DFT results

r2SCAN meta-GGA predicts that monoclinic PtNi$_3$Ge$_2$Si$_2$ (Pm, No. 6) (remark: doubtful: it includes the strain energy of another functional's geometry) has an energy of formation of -0.41 eV/atom.

GGA-PBE predicts that antifluorite Na2Se (Fm-3m) (-2% uniaxial strain along [001]) (remark: without LO-TO splitting) has a top optical phonon of 187 cm-1.

PBE0 gives antifluorite Rb2O (Fm-3m) a calculated smallest direct gap of 4.393 eV.

MACE-MPA-0 (machine-learned potential) gives trigonal Cd$_2$SeTe (P3m1, No. 156) a volume of 33.5 Å³/atom.

GW (G0W0@PBEsol) predicts that monoclinic Sn$_2$S$_3$Se (Pm, No. 6) has a calculated smallest direct gap of 1.675 eV.

MACE-MPA-0 (machine-learned potential) gives monoclinic lithium cobalt oxide (LiCo$_2$O$_3$) (C2/c, No. 15) a shear modulus (Hill average) of 65.72 GPa, a Young's modulus (Hill average) of 162.1 GPa, a Poisson's ratio (Hill average) of 0.233, a longitudinal speed of sound in a polycrystal of 6.038 km/s, a transverse speed of sound in a polycrystal of 3.562 km/s and an elastic Debye temperature of 560.1 K.

GGA-PBE predicts that orthorhombic AuCuNiSn intermetallic (Pmm2, No. 25) has a volume of 16.0 Å³/atom.

r2SCAN meta-GGA predicts that a two-dimensional crystal of indium sulfide (InS) (+3.2% uniaxial strain in its plane, at right angles to a shortest lattice vector, other dimensions held) has a mean electron mass of 0.24 m_e.